Simulation summary

[r²SCAN+rVV10 on rev-vdW-DF2 geometries] one Li atom on free-standing monolayer 1H-TaS2 with O in place of one S of the upper face (remark: this method missed its lab check; noisy, as this method makes the sheet falsely magnetic): binding energy at the global-minimum site with respect to the free atom, positive if bound = 3.82 eV, saddle-point energy for permeation relative to the free atom = 0.41 eV, relative energy of the deepest site (zero: adatom on pristine sheet) = -0.30 eV, transition-state energy for passing through the sheet, relative to an adatom on the pristine sheet = 3.93 eV
[CCSD(T)//PBE0-D3(BJ)] gas-phase reaction AlCl2(StBu) → AlCl2 + StBu (remark: not checked against measurements): bond strength as the dissociation enthalpy at T = 298 K = 372.4 kJ mol⁻¹
[transition-state theory on r²SCAN+rVV10] amorphous HfO2 with 6.7 F per nm², reaction F* + aniline → NHPh* + HF, 1.19 nm² cell, gas at 10 Pa (remark: not checked against measurements; one patch of a glass that a learned potential made; the slab has a lower form): E_a for desorption of the gaseous product (Arrhenius, 250 °C) = 1.15 eV, log10 of the prefactor of desorption of the gaseous product in s⁻¹ at 250 °C = 16.0, log10(k_des/s⁻¹) of the gaseous product at 250 °C = 4.9
[r²SCAN with semicore states] glassy Ga2O3, Ga atom (bonded to 5 O at 1.86 to 2.04 Å), defect-free, melt-quenched sample 4 (remark: such values missed their lab check; a learned potential made the glass): NQCC C_Q for Ga-71 = -18.8 MHz